* MgPdSi in #62: DFT (r2SCAN) bulk modulus 114 GPa
* AcCo2Al9 in P6/mmm, (20-21) surface, no spin: DFT (r2SCAN) surface energy 1.31 J/m2
* BAsO4 in C2221: DFT (r2SCAN) density 3.74 g/cm³, cohesive energy 5.21 eV/atom; vs experimental value: BAsO4 (I-4): density 3.642 g/cm³
* NaFe$_4$As$_2$ in #136: DFT (r2SCAN) largest atomic moment 2.80 μB, magnetisation 0.00 T, size of the spin polarisation at Fermi level 0.00 %, lead of parallel spins over the best other order -52 meV per magnetic atom